{"formula": "protonolysis reaction SiH3CH3(g) + HCl(g) → SiH3Cl(g) + CH4(g)", "xc": "CCSD(T)//ωB97X-D3(BJ)", "remark": "the same calculation in ωB97M-V missed its lab check on activation energies", "298 K activation enthalpy for the singlet channel measured from the separated-reactant asymptote [kJ/mol]": 176.8}
{"formula": "gas-phase oxidative addition Ru(Me-amd)2(CO) + H2O → RuH(Me-amd)2(OH)(CO)", "case": "Me-amd: N,N'-dimethylacetamidinate", "xc": "ωB97M-V//ωB97X-D3(BJ)", "remark": "this method missed its lab check on activation energies; part of the path wasn't followed, so the barrier may be higher", "298 K activation enthalpy for the singlet channel measured from the separated-reactant asymptote [kJ/mol]": 81.6}
{"formula": "gas-phase reaction GeH3F → GeH2 + HF", "xc": "r²SCAN-D4//PBE0-D3(BJ)", "remark": "not checked against measurements", "H_TS − H_reactants at 298 K, single step [kJ/mol]": 238.5}
{"formula": "gas-phase reaction MoOCl4 + HOSiH2OSiH2OH → MoO(OSiH2OSiH2OH)Cl3 + HCl", "case": "second reactant: a molecular model of a pair of neighbouring silanols; surface modeled: silica", "xc": "ωB97M-V//ωB97X-D3(BJ)", "remark": "not checked against measurements; a proton relay through the neighboring OH wasn't searched, and can be far lower", "298 K activation enthalpy for the singlet channel measured from the separated-reactant asymptote [kJ/mol]": -1.3}
{"formula": "gas-phase reaction HfMe4 + H2S → HfMe3(SH) + CH4", "xc": "PBE0-D3(BJ)", "remark": "not checked against measurements; the barrier from the reactants' complex may be much higher", "one-step activation enthalpy at 298 K relative to the separated reactants [kJ/mol]": 12.2, "activation entropy ΔS‡ at 298 K and 1 bar, elementary step, referenced to the isolated reactants [J/(mol K)]": -142}
{"formula": "gas-phase reaction Cd(OEt)2 → CdH(OEt) + MeCHO", "xc": "PBE0-D3(BJ)", "remark": "not checked against measurements", "H_TS − H_reactants at 298 K, single step [kJ/mol]": 133.5, "activation entropy ΔS‡ at T = 298 K and p = 1 bar for a single step [J/(mol K)]": -5}
{"formula": "the gas-phase reaction In(OiPr) → In(OH) + propene", "xc": "CCSD(T)//PBE0-D3(BJ)", "remark": "not checked against measurements", "H_TS − H_reactants at 298 K, single step [kJ/mol]": 258.5}
{"formula": "gas-phase silylation Ru(acac)2(CO)2 + Si2H6 → Ru(SiH3)(acac)(CO)2 + SiH3OC(CH3)(CHC(CH3)(O))", "case": "acac: acetylacetonate", "xc": "PBE0-D3(BJ)//ωB97X-D3(BJ)", "remark": "not checked against measurements; part of the path wasn't followed, so the barrier may be higher; a far lower saddle may exist", "298 K activation enthalpy for the singlet channel measured from the separated-reactant asymptote [kJ/mol]": 128.6}
{"formula": "the gas-phase reaction SrCp2 + NH3 → SrCp(NH2) + CpH", "xc": "ωB97M-V", "remark": "not checked against measurements; the saddle lies below the separated products; the barrier from the reactants' complex may be much higher", "one-step activation enthalpy at 298 K relative to the separated reactants [kJ/mol]": 96.0, "one-step free-energy barrier at T = 298 K and p = 1 bar, measured from the isolated reactants [kJ/mol]": 137, "one-step free-energy barrier at T = 500 K and p = 1 bar, measured from the isolated reactants [kJ/mol]": 166, "one-step free-energy barrier at T = 700 K and p = 1 bar, measured from the isolated reactants [kJ/mol]": 194, "activation entropy ΔS‡ at 298 K and 1 bar, elementary step, referenced to the isolated reactants [J/(mol K)]": -138}
{"formula": "the gas-phase reaction TiH(OMe)3 → Ti(OMe)2 + MeOH", "xc": "ωB97M-V//PBE0-D3(BJ)", "remark": "not checked against measurements; the saddle lies below the separated products; the program warned about an electronic state; the products need a change of spin", "H_TS − H_reactants at 298 K, single step [kJ/mol]": 230.3, "ΔG‡ (298 K, 1 bar), one step [kJ/mol]": 225, "ΔG‡ (500 K, 1 bar), one step [kJ/mol]": 221, "ΔG‡ (700 K, 1 bar), one step [kJ/mol]": 218}
{"formula": "gas-phase abstraction from AlF3 by atomic hydrogen to form AlF2 and HF", "xc": "r²SCAN-D4//ωB97X-D3(BJ)", "remark": "the same calculation in ωB97M-V missed its lab check on activation energies; the saddle lies below the separated products", "enthalpy barrier at 298 K with respect to the free reactants on the doublet potential energy surface [kJ/mol]": 51.2}
{"formula": "gas-phase protolysis WH2Cp2 + HCOOH → WH(HCOO)Cp2 + H2", "xc": "PBE0-D3(BJ)//ωB97X-D3(BJ)", "remark": "the same calculation in ωB97M-V missed its lab check on activation energies", "298 K activation enthalpy for the singlet channel measured from the separated-reactant asymptote [kJ/mol]": 148.3}
{"formula": "the gas-phase reaction AlH3(NMe3) + HF → AlH2F(NMe3) + H2", "xc": "r²SCAN-D4//PBE0-D3(BJ)", "remark": "not checked against measurements; the reactants first form a complex; the barrier from the reactants' complex may be much higher", "one-step activation enthalpy at 298 K relative to the separated reactants [kJ/mol]": -20.2}
{"formula": "the gas-phase oxidative addition RhCl(PF3) + CH4 → RhH(CH3)Cl(PF3)", "xc": "CCSD(T)//ωB97X-D3(BJ)", "remark": "the same calculation in ωB97M-V missed its lab check on activation energies; its basis overbinds saddles with such heavy atoms, so the barrier is probably too low", "298 K activation enthalpy for the singlet channel measured from the separated-reactant asymptote [kJ/mol]": -20.9}
{"formula": "gas-phase reaction WCl5 + cyclo[CH2SiH2CH2SiH2] → W(CH2SiH2CH2SiH2Cl)Cl4", "case": "second reactant: a molecular model of a carbosilane ring of two Si; surface modeled: a low-k organosilicate", "xc": "PW6B95-D3(BJ)//ωB97X-D3(BJ) (ωB97X-V for some structures)", "remark": "not checked against measurements; strong spin-orbit coupling is left out", "enthalpy barrier at 298 K with respect to the free reactants on the doublet potential energy surface [kJ/mol]": 60.5}
{"formula": "gas-phase protolysis Pt(CH3)2(cod) + HI → Pt(CH3)(cod)I + CH4", "case": "cod: 1,5-cyclooctadiene", "xc": "ωB97M-V//ωB97X-D3(BJ)", "remark": "this method missed its lab check on activation energies", "298 K activation enthalpy for the singlet channel measured from the separated-reactant asymptote [kJ/mol]": 26.2}
{"formula": "the gas-phase reaction MoCl5 + Si(OH)(CH3)(OSiH3)2 → Mo(OSi(CH3)(OSiH3)2)Cl4 + HCl", "case": "second reactant: a molecular model of a silanol beside a methyl; surface modeled: a low-k organosilicate", "xc": "ωB97M-V//ωB97X-D3(BJ)", "remark": "not checked against measurements", "enthalpy barrier at 298 K with respect to the free reactants on the doublet potential energy surface [kJ/mol]": -12.2}
{"formula": "gas-phase reaction S(NEtMe)2 → SH(NEtMe) + MeN=CHMe", "xc": "ωB97M-V//PBE0-D3(BJ)", "remark": "not checked against measurements", "H_TS − H_reactants at 298 K, single step [kJ/mol]": 383.1, "ΔG‡ (298 K, 1 bar), one step [kJ/mol]": 382, "ΔG‡ (500 K, 1 bar), one step [kJ/mol]": 381, "ΔG‡ (700 K, 1 bar), one step [kJ/mol]": 381}
{"formula": "gas-phase reaction Cu(acac)2 + HF → CuF(acac) + Hacac", "case": "acac: acetylacetonato", "xc": "PBE0-D3(BJ)", "remark": "not checked against measurements; the saddle lies below the separated products; the barrier from the reactants' complex may be much higher", "one-step activation enthalpy at 298 K relative to the separated reactants [kJ/mol]": 11.2, "activation entropy ΔS‡ at 298 K and 1 bar, elementary step, referenced to the isolated reactants [J/(mol K)]": -134}
{"formula": "the gas-phase reaction AlH2I → AlH + HI", "xc": "r²SCAN-D4//ωB97M-V", "remark": "not checked against measurements; the saddle lies below the separated products", "H_TS − H_reactants at 298 K, single step [kJ/mol]": 235.1}
{"formula": "the gas-phase reaction InH2(nPr) → InH + C3H8", "xc": "CCSD(T)//PBE0-D3(BJ)", "remark": "not checked against measurements", "H_TS − H_reactants at 298 K, single step [kJ/mol]": 201.0}
{"formula": "gas-phase reaction Mo(NtBu)2(NMe2)2 + NH3 → Mo(NtBu)2(NH2)(NMe2) + HNMe2", "xc": "r²SCAN-D4//PBE0-D3(BJ)", "remark": "not checked against measurements; the barrier from the reactants' complex may be much higher", "one-step activation enthalpy at 298 K relative to the separated reactants [kJ/mol]": 37.8}
{"formula": "gas-phase reaction BiH2(NEtMe) → BiH2(NHMe) + C2H4", "xc": "CCSD(T)//PBE0-D3(BJ)", "remark": "not checked against measurements", "H_TS − H_reactants at 298 K, single step [kJ/mol]": 246.8}
{"formula": "gas-phase abstraction Al(CH3CH(CH3)O)(CH3)2 + OH → Al(CH3CH(CH3)O)(CH2)(CH3) + H2O", "xc": "PBE0-D3(BJ)//ωB97X-D3(BJ)", "remark": "the same calculation in ωB97M-V missed its lab check on activation energies; the saddle lies below the separated products", "enthalpy barrier at 298 K with respect to the free reactants on the doublet potential energy surface [kJ/mol]": -107.7}
{"formula": "gas-phase reaction TiCp2HMe → TiCp2 + CH4", "xc": "ωB97M(2)//PBE0-D3(BJ)", "remark": "not checked against measurements; the products need a change of spin", "H_TS − H_reactants at 298 K, single step [kJ/mol]": 65.2}
{"formula": "gas-phase reaction Sb(NMe2)3 + NH3 → Sb(NH2)(NMe2)2 + HNMe2", "xc": "ωB97M(2)//PBE0-D3(BJ)", "remark": "not checked against measurements; the barrier from the reactants' complex may be much higher", "one-step activation enthalpy at 298 K relative to the separated reactants [kJ/mol]": 77.0}
{"formula": "gas-phase reaction SiF3(NHiPr) → SiHF3 + HN=CMe2", "xc": "ωB97M(2)//PBE0-D3(BJ)", "remark": "not checked against measurements", "H_TS − H_reactants at 298 K, single step [kJ/mol]": 291.3}
{"formula": "gas-phase reaction HfCl3(NHEt) → HfHCl3 + HN=CHMe", "xc": "ωB97M-V//PBE0-D3(BJ)", "remark": "not checked against measurements; the saddle lies below the separated products", "H_TS − H_reactants at 298 K, single step [kJ/mol]": 162.7, "ΔG‡ (298 K, 1 bar), one step [kJ/mol]": 167, "ΔG‡ (500 K, 1 bar), one step [kJ/mol]": 169, "ΔG‡ (700 K, 1 bar), one step [kJ/mol]": 171}
{"formula": "gas-phase oxidative addition RhCp + NH3 → RhH(NH2)Cp", "xc": "ωB97M-V//ωB97X-D3(BJ)", "remark": "this method missed its lab check on activation energies", "activation enthalpy at 298 K relative to the separated reactants on the triplet surface [kJ/mol]": 26.5}
{"formula": "the gas-phase abstraction Zn(C2H5)2 + OH → Zn(C2H4)(C2H5) + H2O", "xc": "ωB97M-V//ωB97X-D3(BJ)", "remark": "this method missed its lab check on activation energies", "enthalpy barrier at 298 K with respect to the free reactants on the doublet potential energy surface [kJ/mol]": -92.1}
{"formula": "bimolecular oxidative-addition reaction between IrCl(CO)2(g) and HCl(g) producing IrHCl2(CO)2(g)", "xc": "PBE0-D3(BJ)//ωB97X-D3(BJ)", "remark": "the same calculation in ωB97M-V missed its lab check on activation energies", "298 K activation enthalpy for the singlet channel measured from the separated-reactant asymptote [kJ/mol]": -32.8}
{"formula": "gas-phase abstraction Pt(MeCp)(CH3)3 + H → Pt(cyclo[C(CH2)CHCHCHCH])(CH3)3 + H2", "xc": "r²SCAN-D4//ωB97X-D3(BJ)", "remark": "the same calculation in ωB97M-V missed its lab check on activation energies", "enthalpy barrier at 298 K with respect to the free reactants on the doublet potential energy surface [kJ/mol]": -5.7}